compound & space group & system & measured & theory & remark & result \\
\hline
stannite Cu2CdSiTe4 & I-42m & -2.4% biaxial strain in the (110) plane & - & r2SCAN meta-GGA & - & harmonic average of the effective mass of holes over crystal directions 0.225 m_0; total energy per atom referenced to zero strain 10.43 meV per atom; average of the two in-plane principal stresses (tension taken as positive) -2.471 GPa \\
AgNCO & P21/m & pressure: 4.5 GPa & - & r2SCAN+D3(BJ) & doubtful & harmonic average of the effective mass of holes over crystal directions 1.225 m_0 \\
ordered Zn0.5Cd0.5Te & P-4m2 & uniaxially strained by +3% along [110], zero transverse strain & - & DFT (PBEsol) & - & harmonic average of the effective mass of holes over crystal directions 0.147 m_0; total energy per atom referenced to zero strain 4.709 meV per atom; applied uniaxial stress (σ > 0 for tension) 1.757 GPa \\
TiHf2SiO8 & Cmm2 & - & - & mBJ & - & harmonic average of the effective mass of holes over crystal directions 2.586 m_0 \\
C10H14O4Pt & P-1 & - & - & HSE06 hybrid DFT & doubtful & harmonic average of the effective mass of holes over crystal directions 1.952 m_0 \\
AlSiSbN4 & R3 & - & - & TM & - & harmonic average of the effective mass of holes over crystal directions 1.677 m_0 \\
AgScBaSe3 & P21/m & -1.6% biaxial strain parallel to (001) & - & DFT (PBEsol) & - & harmonic average of the effective mass of holes over crystal directions 0.364 m_0; total energy per atom referenced to zero strain 2.913 meV per atom; average of the two in-plane principal stresses (tension taken as positive) -1.058 GPa \\
MgGeF6 & P-31c & - & - & MVS & doubtful & harmonic average of the effective mass of holes over crystal directions 7.301 m_0 \\
Ga5In2P7 & R3m & uniaxially strained by +4.5% along [0001], zero transverse strain & - & DFT (PBEsol) & - & harmonic average of the effective mass of holes over crystal directions 0.213 m_0; total energy per atom referenced to zero strain 20.28 meV per atom; applied uniaxial stress (σ > 0 for tension) 6.594 GPa \\
SnMg4SiO8 & P3m1 & uniaxially strained by +2% along [1-100], zero transverse strain & - & DFT (PBEsol) & - & harmonic average of the effective mass of holes over crystal directions 3.344 m_0; total energy per atom referenced to zero strain 1.669 meV per atom; applied uniaxial stress (σ > 0 for tension) 2.512 GPa \\
AuKRbAs & P21/m & - & - & HSE06 hybrid DFT & doubtful & harmonic average of the effective mass of holes over crystal directions 1.716 m_0 \\
Ga2Si2O7 & C2/m & - & - & DFT (PBEsol) & - & harmonic average of the effective mass of holes over crystal directions 1.537 m_0; isotropic shear modulus μ (Hill approximation) 60.71 GPa; Young's modulus E in the Hill approximation 164.2 GPa; Poisson's ratio from the Hill-averaged bulk and shear moduli 0.352; polycrystalline longitudinal sound velocity 7.727 km/s \\
GaAl5P5As & P1 & - & - & r2SCAN meta-GGA & - & harmonic average of the effective mass of holes over crystal directions 0.325 m_0 \\
WMg3N4 & C2/m & ε_biax = +1% in the (001) plane, all other strains zero & - & DFT (PBEsol) & - & harmonic average of the effective mass of holes over crystal directions 0.758 m_0; total energy per atom referenced to zero strain 1.666 meV per atom; average of the two in-plane principal stresses (tension taken as positive) 2.355 GPa \\
PbCdSeTe & P-4m2 & - & - & HLE17 & - & harmonic average of the effective mass of holes over crystal directions 0.790 m_0 \\
Cu4RbCsCl4I2 & Pm & - & - & SG4 & doubtful & harmonic average of the effective mass of holes over crystal directions 2.648 m_0 \\
SnSrP2O8 & C2/m & - & - & r2SCAN-L & doubtful & harmonic average of the effective mass of holes over crystal directions 2.134 m_0 \\
HfScNO2 & I212121 & - & - & TM & - & harmonic average of the effective mass of holes over crystal directions 0.964 m_0 \\
spinel germanium(IV) nitride & - & -2.4% biaxial strain parallel to (110) & - & BLYP+D3(BJ) & - & harmonic average of the effective mass of holes over crystal directions 0.901 m_0; total energy per atom referenced to zero strain 19.04 meV per atom; average of the two in-plane principal stresses (tension taken as positive) -12.68 GPa \\
Ge2N2O & Imm2 & -1% biaxial strain parallel to (100) & - & r2SCAN+rVV10 & - & harmonic average of the effective mass of holes over crystal directions 1.388 m_0; total energy per atom referenced to zero strain 1.908 meV per atom; average of the two in-plane principal stresses (tension taken as positive) -1.840 GPa \\
CaSeF6 & C2/m & - & - & MS1 & doubtful & harmonic average of the effective mass of holes over crystal directions 1.958 m_0 \\
SnBaK2I6 & R3 & - & - & DFT (PBEsol) & doubtful & harmonic average of the effective mass of holes over crystal directions 1.661 m_0 \\
wurtzite magnesium telluride & P63mc & uniaxially strained by -4.5% along [11-20], zero transverse strain & - & MS0 & - & harmonic average of the effective mass of holes over crystal directions 0.553 m_0; total energy per atom referenced to zero strain 13.15 meV per atom; applied uniaxial stress (σ > 0 for tension) -2.813 GPa \\
Rb4HClBr2 & P2/m & - & - & r2SCAN meta-GGA & doubtful & harmonic average of the effective mass of holes over crystal directions 4.983 m_0 \\
CdZn5SiO8 & Immm & - & - & DFT (PBEsol) & doubtful & harmonic average of the effective mass of holes over crystal directions 0.795 m_0 \\
MgCd6ZnS8 & P-42m & at 1 GPa & - & DFT (PBEsol) & - & harmonic average of the effective mass of holes over crystal directions 0.357 m_0 \\
C2H8N6NiS2 & P21/c & pressure: 1 GPa & - & MGGAC & doubtful & harmonic average of the effective mass of holes over crystal directions 4.731 m_0 \\
C17H22B10 & P-1 & pressure: 1 GPa & - & DFT-LDA & doubtful & harmonic average of the effective mass of holes over crystal directions 3.753 m_0 \\
WCo2Si3 & P-4m2 & - & - & r2SCAN meta-GGA & doubtful: the gap is so narrow that the bands may be inverted & harmonic average of the effective mass of holes over crystal directions 0.390 m_0 \\
SnLi2GeSe4 & Cm & using the Li2SnGeS4 cell parameters & - & DFT (PBEsol) & - & harmonic average of the effective mass of holes over crystal directions 0.265 m_0 \\
titania & P3121 & - & TiO2 (anatase, I41/amd): hole mass = 0.8 m_e & AM05+U & doubtful & harmonic average of the effective mass of holes over crystal directions 1.775 m_0 \\
ordered In0.5Al0.5S & C2/c & - & - & r2SCAN meta-GGA & doubtful & harmonic average of the effective mass of holes over crystal directions 0.311 m_0 \\